DFT results

Cs2HfF6 (P-3m1) by r2SCAN → volumetric mass density 5.27 g/cm3, energy relative to competing phases -43 meV per atom, cohesive energy 5.17 eV per atom
lapieite (CuNiSbS3) by r2SCAN → volumetric mass density 5.04 g/cm3, energy relative to competing phases -8 meV per atom, cohesive energy 3.70 eV per atom [experiment: density = 4.966 g/cm³ (lapieite, calculated from X-ray cell)]